With rev-vdW-DF2, we obtain for chalcopyrite BeCN2 a formation energy from the elements of -0.53 eV atom⁻¹. Calculations on rhombohedral Na2PdAg3 (R-3m) with anisotropic Eliashberg theory in PBEsol yield a superconducting critical temperature T_c (anisotropic Migdal–Eliashberg) of 0.0 K. Calculations on tetragonal ordered In0.5Al0.5F2 (P4/mmm) (start: r²SCAN) with G₀W₀@r2SCAN yield a smallest direct energy gap from single-shot GW with r²SCAN orbitals and eigenvalues of 5.74 eV and a difference between the direct and fundamental band gaps (G0W0 from r2SCAN) of 0.05 eV. With r2SCAN+rVV10, we obtain for orthorhombic AgBaO2 (Cmcm) a magnetic moment of 0.00 μB per atom. Calculations on cubic Ca3(BH4)3As (P-43m) with r2SCAN meta-GGA yield a formation energy from the elements of -0.55 eV atom⁻¹. With r2SCAN, of the electrons alone, we obtain for orthorhombic TlPbSCl (Cmcm) an optical anisotropy Δn of 0.335 and a refractive index n of 2.891. With r2SCAN meta-GGA, we obtain for orthorhombic Ra3Ga2N4 (Pnna) a formation energy from the elements of -0.56 eV atom⁻¹. Calculations on orthorhombic CaZrO3 (Pnma) with HSE06 hybrid DFT (remark: without LO-TO splitting) yield a highest optical phonon frequency at Γ of 782 cm^-1. Calculations on tetragonal Ba2HfS4 (I4/mmm) with r2SCAN meta-GGA yield an electron density-of-states effective mass of 0.93 mₑ, a minimum directional electron effective mass of 0.20 mₑ, a vertical energy gap from the conduction band edge to the next band up of 1.01 eV, a DOS effective mass m_d* for holes of 2.23 mₑ, a smallest principal effective mass of holes of 0.57 mₑ and a highest hole effective mass in any crystal direction of 1.76 mₑ. Calculations on monoclinic AgC2O2 (C2/m) with HSE06, on the structure from r2SCAN, of the electrons alone, at long wavelengths yield a birefringence Δn calculated with HSE06 of 0.668 and a refractive index n (HSE06) of 1.952. Calculations on the (110) surface of LaMg3 (Fm-3m) with RPBE yield a DFT (RPBE) adsorption energy for O* of -2.26 eV. Calculations on orthorhombic KCuO (Cmcm) with an independent-particle absorption spectrum (r2SCAN, shifted to HSE06's gap) yield a photon energy at α = 1 × 10⁴ cm⁻¹ of 2.54 eV, an electronic contribution to the relative permittivity at the independent-particle level of 3.45, a zero-frequency birefringence at the independent-particle level of 0.365, a zero-frequency IPA refractive index n(0) of 1.86 and a calculated energy of the absorption threshold above the fundamental gap of 0.07 eV.